Calculated properties

Task: estimate the DFT-r2SCAN result for O6ReSr2Tc (space group Fm-3m, #225).
Answer: ΔH_f -2.4 eV per atom

Task: estimate the r²SCAN+U result for Ag3F6Ni (space group P-1, #2).
Answer: ΔH_f -1.6 eV per atom

Q: What does DFT-r2SCAN give for BaPt2Sb2 (space group P4/nmm)?
A: The ΔH_f is -0.9 eV per atom.

Q: What does r²SCAN+U give for MnO4Ti (space group Cmmm, #65)?
A: The ΔH_f is -2.6 eV per atom.

Task: estimate the DFT-r2SCAN result for LiZrRhSn (space group F-43m).
Answer: ΔH_f -0.8 eV per atom

Q: What does DFT-r2SCAN give for Li4Co3H12 (space group Im-3m)?
A: The ΔH_f is -0.2 eV per atom.

Task: estimate the r²SCAN+rVV10 result for silver mercury iodide (Ag2HgI4) (space group I-4, #82).
Answer: ΔH_f -0.3 eV per atom

Q: What does r²SCAN+rVV10 give for stannous chloride (SnCl2) (space group P63/m, #176)?
A: The ΔH_f is -1.2 eV per atom.
In experiments on SnCl2 (phase not stated), the formation enthalpy is -325.1 kJ/mol (298 K, marked uncertain).

Q: What does DFT-PBE give for TbMg (space group Pm-3m)?
A: The ΔH_f is -0.1 eV per atom.

Task: estimate the DFT-r2SCAN result for CoNi4Sn (space group F-43m, #216).
Answer: ΔH_f 0.1 eV per atom

Q: What does r²SCAN+rVV10 give for BrCl2Tl3 (space group P-3m1, #164)?
A: The ΔH_f is -1.1 eV per atom.

Q: What does DFT-PBE give for Ca2CrO6Sn (space group P21/c, #14)?
A: The ΔH_f is -2.3 eV per atom.

Task: estimate the DFT-r2SCAN result for As4Cu3La3 (space group I-43d, #220).
Answer: ΔH_f -1.0 eV per atom

Q: What does r²SCAN+U give for CoMoF6 (space group R-3)?
A: The ΔH_f is -2.6 eV per atom.

Q: What does DFT-PBE give for Cs3MnS4 (space group P-421c, #114)?
A: The ΔH_f is -0.9 eV per atom.

Task: estimate the DFT-PBE result for MgIn2S4 (space group I-4).
Answer: ΔH_f -0.8 eV per atom

Task: estimate the DFT-PBE result for Pd2Si2Zr (space group I4/mmm, #139) (spin-restricted).
Answer: ΔH_f -0.8 eV per atom

Task: estimate the DFT-r2SCAN result for Cs4Ni3RhO8 (space group Amm2).
Answer: ΔH_f -1.3 eV per atom

Task: estimate the DFT-r2SCAN result for Na2S3Zr (space group C2/m, #12).
Answer: ΔH_f -1.7 eV per atom

Q: What does DFT-r2SCAN give for F6FeNb (space group P-1, #2)?
A: The ΔH_f is -2.9 eV per atom.

Task: estimate the r²SCAN+rVV10 result for AgClHg4O4 (space group C2/c, #15).
Answer: ΔH_f -0.4 eV per atom

Task: estimate the DFT-r2SCAN result for MgZrN2 (space group I41/amd).
Answer: ΔH_f -1.6 eV per atom

Q: What does DFT-HSE06 give for CrO6Ra2Ta (space group Fm-3m, #225)?
A: The ΔH_f is -2.8 eV per atom.

Task: estimate the DFT-r2SCAN result for AgCuTe2Tl2 (space group Pmn21, #31).
Answer: ΔH_f -0.2 eV per atom